When Ta8BP3 (space group P422) is calculated with HSE06, the calculated band gap is 0.00 eV. When Mg3Cd2Zn3O8 (space group Cm) (at 12 GPa) is calculated with optB88-vdW, the calculated band gap is 0.74 eV. We ran evGW@r2SCAN on Si4AsN3O2 (space group P1) (P1 chemical order, 42% hetero-pairs) and found that its calculated band gap is 5.43 eV. When SC16 gallium monoarsenide (under biaxial strain of +2.4% in the (001) plane) is calculated with r2SCAN, the calculated band gap is 0.00 eV. Experiment gives unstrained GaAs (phase not stated) a band gap of 1.42 eV (298 K, direct, high purity). We ran HSE06 on Ba5Mn5O13 (space group P4/m) (lattice fixed to that of Sr5Mn5O13) (remark: doubtful) and found that its calculated band gap is 0.52 eV. We ran PBEsol on spinel magnesium orthogermanate (at 10 GPa) and found that its calculated band gap is 3.63 eV. As measured, Mg2GeO4 (spinel, Fd-3m) has an optical gap of 5.1 eV (film, spectroscopic ellipsometry). When tetrafluorogermane (GeF4) (space group C2/c) is calculated with HSE06+D3, the calculated band gap is 8.30 eV. When tungstia (WO3) (space group Pbcn) (+3.6% uniaxial deformation along [001]) is calculated with TASK, the calculated band gap is 2.31 eV. Experiment gives WO3 (P21/c) a band gap of 2.8 eV (n-type). We ran HSE06 on ZnN6 (space group C2) (-3% biaxial strain in the (001) plane) and found that its calculated band gap is 4.95 eV. When K2TiN2 (space group P-3m1) (under biaxial strain of -1.2% in the (0001) plane) is calculated with HSE06, the calculated band gap is 0.00 eV. When Ba2SiO2S2 (space group P21/m) is calculated with HSE06, the calculated band gap is 4.36 eV. We ran r2SCAN on SrScAg2Ga2 (space group P-3m1) (+2.25% uniaxial strain along [0001], other dimensions held) and found that its calculated band gap is 0.00 eV. When ZrCu2Pb (space group P63/mmc) is calculated with HSE06, the calculated band gap is 0.00 eV. When CuS2C2O6H6 (space group P-1) is calculated with HSE06+D3(BJ), the calculated band gap is 4.13 eV. When Co3Cu4 (space group R3m) is calculated with r2SCAN, the calculated band gap is 0.00 eV. When Bi2S2Se (space group R3m) is calculated with HSE06+D3(BJ), the calculated band gap is 0.89 eV. We ran BEEF-vdW on Mg3Zn3S4Te2 (space group P3m1) and found that its calculated band gap is 0.24 eV. We ran SCAN+rVV10 on Hf4Ni4BiSb3 (space group Fmm2) and found that its calculated band gap is 0.00 eV. We ran HSE06 on AlBSb2 (space group R3m) (remark: doubtful) and found that its calculated band gap is 0.40 eV. When Sr5Ag (space group P4/mmm) (under biaxial strain of +1% in the (100) plane) is calculated with r2SCAN, the calculated band gap is 0.00 eV. When W2Mo2S5Te3 (space group P3m1) (-0.8% uniaxial deformation along [11-20]) is calculated with HSE06+D3(BJ), the calculated band gap is 0.42 eV. We ran HSE06 on TiTaCo3Cu (space group R3m) and found that its calculated band gap is 0.00 eV. When YScCu2O4 (space group P-3m1) (under biaxial strain of -2.4% in the (0001) plane) is calculated with PBEsol+U, the calculated band gap is 2.72 eV. When FeO4 (space group I-42m) is calculated with sX-LDA, the calculated band gap is 1.16 eV.